Calculated properties

crystal & symmetry & measured & theory & computed band gap Eg [eV] \\
\hline
CuSe2 & P63/mmc, hexagonal & CuSe2 (phase not stated): band gap = 0 eV (a metal, no gap) & DFT-HSE06 & 0.00 \\